Calculated properties

Crystal, Case, Method, Remark, Passivation reaction energy (negative if exothermic) exchanging atoms with F2 molecules (Fermi level at mid-gap of amorphous InGaZnO4) [eV], "Passivation reaction energy (negative if exothermic) from HF, releasing 1/2 H2 (Fermi level at mid-gap of amorphous InGaZnO4) [eV]"
O vacancy with added F near the amorphous SiO2/amorphous InGaZnO4 interface, "a-InGaZnO4 side of interface 1, d = 6.4 Å", HISS, one site in one model; a nearby site is lower; a lower state of another sort isn't counted; a lower structure may be missing; not checked against measurements, -3.57, -0.53
substitutional nitrogen (N_O) with additional fluorine near the a-Al2O3/a-InGaZnO4 heterointerface, "a-InGaZnO4 side of interface 1, d = 6.5 Å", HISS, one site in one model; includes a wider rearrangement of the stack; an unsure charge correction; its depth differs with its charge; not checked against measurements, -3.89, -0.85